Simulation summary

| compound | system | functional | remark | result |
|---|---|---|---|---|
| the midpoint of the slip by 1/6[11-2] on (111) in a random fcc Ag0.917In0.083 alloy | without segregation | r2SCAN | rough | expansion normal to the fault plane 0.07 angstrom |
| isolated H adatom on Mo(110) | - | transition-state theory on r2SCAN+rVV10 | this method missed its lab check on barriers | per-path rate constant for hopping in the lowest-barrier direction at 25 °C 2.3e+11 s⁻¹; per-path rate constant for hopping in the lowest-barrier direction at 100 °C 5.3e+11 s⁻¹ |
| the gas-phase dissociative electron attachment e⁻ + SiCl3(NHMe) → SiCl3⁻ + NHMe | - | CCSD(T)//ωB97X-D3(BJ) | not checked against measurements | 0 K thermochemical threshold energy 1.59 eV |
| gaseous TiF2 | name: titanium difluoride | PBE0-D3(BJ)//ωB97X-D3(BJ) | - | first vertical ionization energy 8.13 eV |
| step in which adsorbed NH3 and adsorbed Cl react to give adsorbed NH2 and adsorbed HCl on Al/Co-terminated CoAl(110) | - | r2SCAN+rVV10//rev-vdW-DF2 | the same calculation in rev-vdW-DF2 missed its lab check; the slab's lower magnetic state isn't used; the top lies below the separated reactants or products | Ea relative to separately adsorbed reactants 1.84 eV |
| amorphous TiO2 with 4.1 OH per nm² | MoCl5 adsorbed on a full inhibitor layer of acetic acid (bound by AcOH + OH* → C2H3O2* + H2O; 4.1 per nm²), 1.46 nm² cell | transition-state theory on r2SCAN+rVV10 | not checked against measurements; one patch of a glass that a learned potential made; with estimated vibrations | Arrhenius activation energy Ea,des for desorption of the intact molecule, T = 400 °C 1.01 eV; log10 of the prefactor of molecular desorption in s⁻¹ at 400 °C 18.3; log10 of the rate coefficient for molecular desorption in s⁻¹ at 250 °C 8.6; log10 of the rate coefficient for molecular desorption in s⁻¹ at 400 °C 10.8; log10 of the rate coefficient for molecular desorption in s⁻¹ at 550 °C 12.2 |
| GaN | W_{Ga} | r2SCAN | - | closest tungsten–nitrogen distance, charge state +3 1.88 angstrom; W dopant offset from the lattice site at q = +3 0.04 angstrom; closest tungsten–nitrogen distance, charge state +2 1.93 angstrom; W dopant offset from the lattice site at q = +2 0.07 angstrom; closest tungsten–nitrogen distance, charge state +1 1.99 angstrom; W dopant offset from the lattice site at q = +1 0.10 angstrom |
| Σ29 (423)[11-2] symmetric tilt grain boundary in diamond-cubic Si | - | HSE06 | from thin grains and few k-points, so it can be tenths of an eV off | computed energy gap Eg 1.45 eV; highest occupied level relative to the bulk valence band maximum -0.09 eV; lowest empty level relative to the bulk CBM 0.23 eV |